First-principles data

1. V$_2$O$_5$(20-3) (C2/m): r²SCAN surface energy 0.12 J/m2
2. NbRuSrBaO$_6$(10-10) (P6$_3$/mmc): r²SCAN surface energy 1.39 J/m2
3. Ga$_3$CuCo(11-20) (P3m1), NM calculation: r²SCAN surface energy 1.32 J/m2
4. GaNi$_3$FeGe$_3$(011) (Pm): GGA-PBEsol surface energy 1.57 J/m2
5. AuAgSe$_2$(104) (P4$_2$/mmc): r²SCAN (remark: perhaps lowered by a distortion) surface energy 0.41 J/m2
6. MoLiO$_2$(100) (I4$_1$/amd): r2SCAN+U surface energy 1.29 J/m2
7. Sc2Nb3Mn9Al (Imma), (130) surface: GGA-PBEsol surface energy 2.89 J/m2
8. WO$_3$(10-10) (R3c): r2SCAN+rVV10 surface energy 0.88 J/m2
9. PdMgTe(100) (F-43m): r2SCAN+rVV10 surface energy 0.85 J/m2
10. Cr2Zn (P-3m1), (20-21) surface: r²SCAN surface energy 1.58 J/m2
11. SrNi5 (Pnma), (201) surface: r²SCAN surface energy 1.50 J/m2
12. CoTiN (P4/nmm), (001) surface: r²SCAN surface energy 1.42 J/m2
13. CrF3 (R-3c), (11-20) surface: r2SCAN+U surface energy 1.16 J/m2
14. NaFeCr4S8 (Cm), (001) surface: r²SCAN surface energy 0.34 J/m2
15. Hf2Nb2Mn6GaAl (R3m), (10-17) surface: r²SCAN surface energy 2.18 J/m2
16. Mg$_6$La$_3$Sb$_7$O$_{28}$(010) (P-1): r²SCAN (remark: may be polar) surface energy 1.35 J/m2